Simulation summary

[PBEsol] LaLuCu2O2Te2 (P4mm): lowest optical phonon frequency at Γ (imaginary shown as negative) = 44.34 1/cm
[LDA] titanium monoarsenide (TiAs) (P6_3/mmc), P = 5 GPa: volume = 15.9 Å^3/atom